DFT results

monoclinic HfO$_{2}$ in P2$_{1}$/c, monoclinic, (Li$_{\mathrm{i}}$ + Ti$_{\mathrm{Hf}}$) complex, total magnetization (μB): 1 for q = 0, 2 for q = -1
functional: DD-r2SCAN
remark: such barriers missed their lab check, and real ones can be far lower
Marcus electron-capture barrier, q = 0: 0.03 eV

β-Ga2O3 in C2/m, C on O's site next to interstitial H, on the O site with 3 Ga neighbours at a mean 1.91 Å, net spin 0 μB at charge +3 and 1 μB at charge +2, in a metastable form at charge +3
functional: DFT-r2SCAN
remark: it has rearranged away from the named sites; one charge is never the lowest (negative U); one vibration describes it poorly; from an extrapolated curve; such barriers missed their lab check, and real ones can be far lower
Marcus electron-capture barrier, q = +3: 0.15 eV

monoclinic ZrO2 in P21/c, Cd on Zr's site, net spin 1 μB at charge +1 and 0 μB at charge 0
functional: HISS
remark: the same atoms are lower as another defect; the carrier changes its orbital on the way; the host also self-traps holes; such barriers missed their lab check, and real ones can be far lower
Marcus-theory energy barrier to hole capture, initial charge 0: 0.01 eV

zincblende SiGe, (Va$_{\mathrm{Ge}}$ + B$_{\mathrm{Ge}}$) complex, ordered compound, not a random alloy, M$_{tot}$(q = 0) = 1 μB, M$_{tot}$(q = -1) = 0 μB
functional: DFT-r2SCAN
remark: the same atoms are lower as another defect; the spin is unsure; a lower electronic state was found; other motions may carry the capture; the carrier changes its orbital on the way; from an extrapolated curve; such barriers missed their lab check, and real ones can be far lower
Marcus electron-capture barrier, q = 0: 0.11 eV

sphalerite ZnSe, Se$_{\mathrm{Zn}}$, total magnetization (μB): 1 for q = +1, 0 for q = 0
functional: DFT-r2SCAN
remark: such barriers missed their lab check, and real ones can be far lower
Marcus electron-capture barrier, q = +1: 0.87 eV
classical hole-capture energy barrier from the crossing of the configuration-coordinate curves, initial charge 0: 0.00 eV
Marcus-theory energy barrier to hole capture, initial charge 0: 0.01 eV

4H-SiC, (H$_{\mathrm{i}}$ + Ti$_{\mathrm{Si}}$) complex, at a cubic (k) Si lattice site, total spin moment 0 μB in the +1 charge state and 1 μB in the 0 charge state
functional: HISS
remark: one charge is never the lowest (negative U); one vibration describes it poorly; such barriers missed their lab check, and real ones can be far lower
Marcus electron-capture barrier, q = +1: 0.21 eV

cubic GaAs, (Va$_{\mathrm{As}}$ + N$_{\mathrm{As}}$) complex, spin state with total moment 1 μB for defect charge 0 and 0 μB for defect charge -1, metastable form of the defect at charge 0
functional: DFT-HSE06
remark: one charge is never the lowest (negative U); one vibration describes it poorly; from an extrapolated curve; such barriers missed their lab check, and real ones can be far lower
Marcus electron-capture barrier, q = 0: 0.00 eV
classical hole-capture energy barrier from the crossing of the configuration-coordinate curves, initial charge -1: 0.04 eV
Marcus-theory energy barrier to hole capture, initial charge -1: 0.01 eV

rocksalt MgO, Rh$_{\mathrm{Mg}}$, total magnetization (μB): 0 for q = +1, 1 for q = 0
functional: HISS
remark: such barriers missed their lab check, and real ones can be far lower
Marcus electron-capture barrier, q = +1: 0.49 eV
classical hole-capture energy barrier from the crossing of the configuration-coordinate curves, initial charge 0: 1.19 eV
Marcus-theory energy barrier to hole capture, initial charge 0: 0.86 eV